Calculated properties

compound	case	method	remark	result
3-layer stack of BN in Ab Bc Ab stacking	sites lettered from the bottom, anions in capitals	HSE06 on r2SCAN+rVV10 geometries	not checked against measurements	atom-averaged electrostatic potential of layer 2 minus that of layer 1 (counting from the bottom) 127.7 mV; atom-averaged electrostatic potential of layer 3 minus that of layer 2 (counting from the bottom) -127.7 mV
few-layer WSe2 (4 layers, stacking order AbA CaC AcA CbC)	sites lettered from the bottom, anions in capitals	LDA	not checked against measurements	atom-averaged electrostatic potential of layer 2 minus that of layer 1 (counting from the bottom) 76.6 mV; atom-averaged electrostatic potential of layer 3 minus that of layer 2 (counting from the bottom) 0.0 mV; atom-averaged electrostatic potential of layer 4 minus that of layer 3 (counting from the bottom) -76.6 mV
a 6-layer stack of MoSe2 in AbA BcB CaC AbA BcB CaC stacking	sites lettered from the bottom, anions in capitals	r2SCAN+rVV10	not checked against measurements	atom-averaged electrostatic potential of layer 2 minus that of layer 1 (counting from the bottom) -40.6 mV; transferred electron density Δn from layer 1 (lower) to layer 2 (upper) 1.42 ×10¹² cm⁻²; atom-averaged electrostatic potential of layer 3 minus that of layer 2 (counting from the bottom) -49.9 mV; transferred electron density Δn from layer 2 (lower) to layer 3 (upper) 1.53 ×10¹² cm⁻²; atom-averaged electrostatic potential of layer 4 minus that of layer 3 (counting from the bottom) -50.4 mV; transferred electron density Δn from layer 3 (lower) to layer 4 (upper) 1.54 ×10¹² cm⁻²
a 5-layer stack of MoS2 in AbA BcB CaC BcB CbC stacking	sites lettered from the bottom, anions in capitals	rev-vdW-DF2	not checked against measurements	atom-averaged electrostatic potential of layer 2 minus that of layer 1 (counting from the bottom) -52.9 mV; atom-averaged electrostatic potential of layer 3 minus that of layer 2 (counting from the bottom) -61.3 mV; atom-averaged electrostatic potential of layer 4 minus that of layer 3 (counting from the bottom) 59.8 mV; atom-averaged electrostatic potential of layer 5 minus that of layer 4 (counting from the bottom) -9.0 mV
a 5-layer stack of WS2 in AbA CaC AcA CaC AcA stacking	sites lettered from the bottom, anions in capitals	rev-vdW-DF2	not checked against measurements	atom-averaged electrostatic potential of layer 2 minus that of layer 1 (counting from the bottom) 68.3 mV; atom-averaged electrostatic potential of layer 3 minus that of layer 2 (counting from the bottom) -0.1 mV; atom-averaged electrostatic potential of layer 4 minus that of layer 3 (counting from the bottom) -0.1 mV; atom-averaged electrostatic potential of layer 5 minus that of layer 4 (counting from the bottom) -8.1 mV
a 3-layer stack of H-MoTe2 in AbA BcB CaC stacking	sites lettered from the bottom, anions in capitals	rev-vdW-DF2	not checked against measurements	atom-averaged electrostatic potential of layer 2 minus that of layer 1 (counting from the bottom) -47.8 mV; atom-averaged electrostatic potential of layer 3 minus that of layer 2 (counting from the bottom) -65.9 mV